Computed values

Q: What does r2SCAN give for Ga1 La1 Y1 (space group Pnma, orthorhombic)?
A: The magnetic moment is 0.3 Bohr magnetons per atom.